DFT results

DD-PBE0 on HSE06 geometries predicts that the Mg–Cl complex (Mg_Zr–Cl_O) in monoclinic zirconia in P2₁/c (charge 0, spin 1/2, on the O site with 3 Zr at a mean 2.09 Å, about C1 symmetry, nucleus: Mg with 5 O at 1.95 to 2.45 Å and 1 Cl at 2.34 Å, part of the defect, 2.33 Å from the atom with the most spin) (remark: this charge is never the stable one; the isotropic part lacks core polarization) has an isotropic ²⁵Mg hyperfine coupling a of 1.28 MHz and an axial ²⁵Mg hyperfine coupling b (A∥ = a + 2b) of -0.22 MHz.
DD-PBE0 on HSE06 geometries predicts that Ti substituting for Mg in rocksalt magnesium oxide (charge +1, spin 1/2, about D4h symmetry, nucleus: Mg with 6 O at 2.08 to 2.13 Å, 3.0 Å from the atom with the most spin, mean of 4 alike) (remark: the isotropic part lacks core polarization) has an isotropic ²⁵Mg hyperfine coupling a of -0.42 MHz and an axial ²⁵Mg hyperfine coupling b (A∥ = a + 2b) of -0.16 MHz.
DD-PBE0 on HSE06 geometries predicts that C on O's site next to Mg on Al's site in alpha-Al2O3 in R-3c (charge 0, spin 1/2, about C1 symmetry, nucleus: Mg with 5 O at 1.94 to 2.17 Å, part of the defect, 2.44 Å from the atom with the most spin) (remark: the isotropic part lacks core polarization) has an isotropic ²⁵Mg hyperfine coupling a of -1.92 MHz and an axial ²⁵Mg hyperfine coupling b (A∥ = a + 2b) of -0.97 MHz.
DD-PBE0 on HSE06 geometries predicts that the Sc–Mg complex (Sc_Si–Mg_Si) in 4H-silicon carbide (4H polytype, charge 0, spin 3/2, on the hexagonal site of Si and the quasi-cubic site of Si, about Cs symmetry, nucleus: Mg with 4 C at 2.08 to 2.12 Å, part of the defect, 2.08 Å from the atom with the most spin) (remark: the ground state is unsure; the isotropic part lacks core polarization) has an isotropic ²⁵Mg hyperfine coupling a of 7.09 MHz and an axial ²⁵Mg hyperfine coupling b (A∥ = a + 2b) of 0.73 MHz.
DD-PBE0 on HSE06 geometries gives the vacancy–Mg complex (V_N–Mg_B) in h-boron nitride in P6₃/mmc (at the measured lattice, charge -1, spin 1/2, about Cs symmetry, nucleus: Mg with 3 N at 1.91 to 2.34 Å, part of the defect, 2.36 Å from the atom with the most spin) (remark: the isotropic part lacks core polarization) an isotropic ²⁵Mg hyperfine coupling a of -30.3 MHz and an axial ²⁵Mg hyperfine coupling b (A∥ = a + 2b) of -1.74 MHz.
hybrid DFT (HSE06) predicts that the O–Mg complex (O_C–Mg_C) in diamond (carbon) (charge 0, spin 1, about Cs symmetry, nucleus: Mg with 1 O at 1.73 Å and 10 C at 1.83 to 2.59 Å, part of the defect, 2.43 Å from the atom with the most spin) (remark: the ground state is unsure; the isotropic part lacks core polarization) has an isotropic ²⁵Mg hyperfine coupling a of 5.12 MHz and an axial ²⁵Mg hyperfine coupling b (A∥ = a + 2b) of -2.40 MHz.